At the HSEsol level, an atomically thin sheet of Mn2SbPSe6 shows a net magnetization of 0.8 μ_B/atom. At the LDA level, the L12 Fe3Ni(111) surface (space group #221) (film thickness 8.0 Å) shows a net magnetization of 1.8 μ_B/atom. According to LDA, Fe2CoNi (space group #47) has a net magnetization of 1.7 μ_B/atom. According to LDA, the L10-ordered MnGa(110) surface (film thickness 5.6 Å) has a net magnetization of 1.2 μ_B/atom. According to PBEsol, quaternary Heusler VFeCoAl has a net magnetization of 0.2 μ_B/atom. According to PBE, the (100) surface of FeCo4 (space group C2/m) (10.7 Å film) has a net magnetization of 1.9 μ_B/atom. According to LDA, the Ti2CrN3(10-10) surface (space group #164) (film thickness 7.7 Å) has a net magnetization of 0.2 μ_B/atom. According to vdW-DF2, the B2 NiMn(110) surface (film thickness 10.1 Å) has a net magnetization of 2.2 μ_B/atom. According to PBE, Ta2MoCo (space group #225) has a net magnetization of 0.2 μ_B/atom. According to BLYP, PtCoNi6 (space group #123) has a net magnetization of 0.7 μ_B/atom. According to PBE, the B20 CoGe(001) surface (film thickness 6.9 Å) has a net magnetization of 0.1 μ_B/atom. According to r2SCAN, the A-Ce2O3(0001) surface (film thickness 5.9 Å) has a net magnetization of 0.4 μ_B/atom. At the PBEsol level, MnCo3PtNi3 (space group #115) (remark: doubtful) shows a net magnetization of 1.2 μ_B/atom. According to r2SCAN, a (10-10)-cut slab of Pd (~14 Å thick, outermost Pd replaced by Ru) has a net magnetization of 0.8 μ_B/atom. According to PBE, the PtFe(10-10) surface (space group #166) (film thickness 4.7 Å) has a net magnetization of 1.7 μ_B/atom. According to LDA, the FeCu3(110) surface (space group #123) (film thickness 3.6 Å) has a net magnetization of 0.7 μ_B/atom.